Crystal & Space group & Case & Method & Remark & Result \\
\hline
Sc5AlN6 & C2/m & +1% strain along [100], no Poisson relaxation & MACE-MPA-0 (machine-learned potential) & - & E_strained − E_unstrained 1.364 meV/atom; uniaxial stress σ (positive in tension) 3.908 GPa \\
HfTi3N4 & C2/m & -1% biaxial strain in the (100) plane & GFN1-xTB (tight binding) & - & E_strained − E_unstrained 2.227 meV/atom; average in-plane stress (tensile positive) -4.206 GPa \\
KLi4NbO5 & P-1 & (001) plane strained biaxially by +3% & PET-OMAD-S+D3(BJ) (machine-learned potential) & - & E_strained − E_unstrained 11.56 meV/atom; average in-plane stress (tensile positive) 5.768 GPa \\
Zn7S4Se3 & R3m & (0001) plane strained biaxially by +1.2% & MACE-MPA-0 (machine-learned potential) & - & E_strained − E_unstrained 2.509 meV/atom; average in-plane stress (tensile positive) 1.515 GPa \\
ordered Ge0.5625Si0.4375 & Pm & (100) plane strained biaxially by +1.2% & Tersoff (force field) & - & E_strained − E_unstrained 3.466 meV/atom; average in-plane stress (tensile positive) 2.122 GPa \\
NbMnCoAl & F-43m & (001) plane strained biaxially by -1.5% & DFT-r2SCAN & - & E_strained − E_unstrained 8.074 meV/atom; average in-plane stress (tensile positive) -6.790 GPa \\
CdSnSbBi & Pmm2 & (100) plane strained biaxially by -1% & rev-vdW-DF2 & doubtful & E_strained − E_unstrained 0.763 meV/atom \\
BiSbSe3 & Cc & ε_biax = +2% in the (100) plane, all other strains zero & PET-OMAD-S (machine-learned potential) & doubtful: it relaxed to a cell whose proportions differ from the given one's by over 8% & E_strained − E_unstrained 4.885 meV/atom; average in-plane stress (tensile positive) 1.282 GPa \\
ordered Mg0.25Zn0.75O & Pmm2 & [100] axis strained uniaxially by +0.8% & DFT-PBEsol & - & E_strained − E_unstrained 0.283 meV/atom; uniaxial stress σ (positive in tension) 0.907 GPa \\
TiSnF8 & - & two-dimensional crystal, ε_biax = +2% in plane & DFT-PBE & - & E_strained − E_unstrained 7.751 meV/atom; average in-plane stress (tensile positive) 1.899 N/m \\
Ta2CrV2N5 & P3m1 & +1% strain along [0001], no Poisson relaxation & CHGNet 0.3.0 (machine-learned potential) & - & E_strained − E_unstrained 1.316 meV/atom; uniaxial stress σ (positive in tension) 4.105 GPa \\
BaSrHfSnO6 & Pmmm & [010] axis strained uniaxially by -0.8% & PET-OMAD-S (machine-learned potential) & - & E_strained − E_unstrained 0.664 meV/atom; uniaxial stress σ (positive in tension) -1.909 GPa \\
K4ZnBiAs & R3m & (10-10) plane strained biaxially by +0.5% & PET-OMAD-S (machine-learned potential) & - & E_strained − E_unstrained 0.153 meV/atom; average in-plane stress (tensile positive) 0.133 GPa \\
ordered Ge0.625Si0.375 & P3m1 & (0001) plane strained biaxially by +1.5% & Tersoff (force field) & - & E_strained − E_unstrained 5.723 meV/atom; average in-plane stress (tensile positive) 2.786 GPa \\
B20 CoSi & P213 & +2% strain along [001], no Poisson relaxation & GFN1-xTB (tight binding) & - & E_strained − E_unstrained 4.300 meV/atom; uniaxial stress σ (positive in tension) 5.748 GPa \\
ordered Hf0.5Ti0.5B2 & P6/mmm & [0001] axis strained uniaxially by +2.4% & MACE-MPA-0 (machine-learned potential) & - & E_strained − E_unstrained 7.494 meV/atom; uniaxial stress σ (positive in tension) 10.47 GPa \\
B2AsSb & R3m & [0001] axis strained uniaxially by -1% & optB88-vdW & - & E_strained − E_unstrained 1.363 meV/atom; uniaxial stress σ (positive in tension) -2.654 GPa \\
WZrS3Se & P3m1 & (0001) plane strained biaxially by +1.2% & PBE+D3(BJ) & - & E_strained − E_unstrained 3.823 meV/atom; average in-plane stress (tensile positive) 2.566 GPa \\
hexagonal ZnS & - & (10-10) plane strained biaxially by -1% & revPBE+D3 & - & E_strained − E_unstrained 1.236 meV/atom; average in-plane stress (tensile positive) -1.162 GPa \\
Au3Cu3Sn2 & Amm2 & +4.5% uniaxial strain along [100] & PET-OMat-S (machine-learned potential) & - & E_strained − E_unstrained 3.883 meV/atom; uniaxial stress σ (positive in tension) 1.569 GPa \\
kalsilite (KAlSiO4) & P63 & -3% biaxial strain in the (11-20) plane & DFT-PBEsol & - & E_strained − E_unstrained 13.79 meV/atom; average in-plane stress (tensile positive) -4.925 GPa \\
Sr2CaTi3O9 & Cmmm & [010] axis strained uniaxially by +1% & rigid-ion Morse (force field) & - & E_strained − E_unstrained 0.925 meV/atom; uniaxial stress σ (positive in tension) 2.513 GPa \\
beta-Sn3N4 & P63/m & (11-20) plane strained biaxially by -1% & DFT-PBE & - & E_strained − E_unstrained 1.890 meV/atom; average in-plane stress (tensile positive) -1.688 GPa \\
CdGa2O4 spinel & - & +2% strain along [110], no Poisson relaxation & GFN1-xTB (tight binding) & - & E_strained − E_unstrained 1.896 meV/atom; uniaxial stress σ (positive in tension) 2.417 GPa \\
ZrSi2O6 & C222 & +3% biaxial strain in the (010) plane & DFT-PBE & - & E_strained − E_unstrained 13.23 meV/atom; average in-plane stress (tensile positive) 4.134 GPa \\
Ruddlesden-Popper Sr3Mo2O7 & I4/mmm & -1% biaxial strain in the (001) plane & RPBE & doubtful & E_strained − E_unstrained 2.616 meV/atom \\
HfSSe & P3m1 & +4.5% shear strain between [1-100] and [11-20] & PBE+D3(BJ) & - & E_strained − E_unstrained 7.731 meV/atom; shearing stress 2.403 GPa \\
K2NiF4-type Ca2SiO4 & I4/mmm & (110) plane strained biaxially by +2% & vdW-DF-cx & - & E_strained − E_unstrained 10.05 meV/atom; average in-plane stress (tensile positive) 7.164 GPa \\
rutile-type CoF2 & - & (001) plane strained biaxially by -4.5% & PET-OMat-S (machine-learned potential) & - & E_strained − E_unstrained 22.48 meV/atom; average in-plane stress (tensile positive) -6.935 GPa \\
cubic WO3 & - & [111] axis strained uniaxially by +2.4% & DFT-PBEsol & - & E_strained − E_unstrained 4.592 meV/atom; uniaxial stress σ (positive in tension) 4.643 GPa \\
cubic Ba2BiTaO6 & Fm-3m & +2% uniaxial strain along [111] & PET-MAD-S 1.6 (machine-learned potential) & - & E_strained − E_unstrained 2.048 meV/atom; uniaxial stress σ (positive in tension) 2.016 GPa \\
Ag5CuSn2 & Pmm2 & (100) plane strained biaxially by -3% & DFT-PBE & - & E_strained − E_unstrained 11.46 meV/atom; average in-plane stress (tensile positive) -3.530 GPa \\